PBEsol gives CdHg4Se4Te (Cm) a mean Hg-site bond distance (CN = 4) of 2.695 Å. PBEsol gives Hg4Se3Te (#8) a mean Hg-site bond distance (CN = 4) of 2.700 Å.